DFT results

At the transition-state theory on r2SCAN+rVV10 level, (cyclopentadienyl)tris(dimethylamido)hafnium adsorbed on a full inhibitor layer of acetic acid (bound by AcOH + OH* → C2H3O2* + H2O; 3.4 per nm²), less one molecule per cell, on amorphous SiO2 with 4.1 OH per nm² (1.45 nm² cell) (remark: not checked against measurements; one patch of a glass that a learned potential made; the slab has a lower form; with estimated vibrations) shows an Arrhenius activation energy for molecular desorption (250 °C) of 0.81 eV, a log10 of the pre-exponential factor for molecular desorption in s⁻¹ at 250 °C of 19.1, a lg(k_des/s⁻¹), molecular desorption, T = 150 °C of 9.4, a lg(k_des/s⁻¹), molecular desorption, T = 250 °C of 11.3 and a lg(k_des/s⁻¹), molecular desorption, T = 350 °C of 12.5.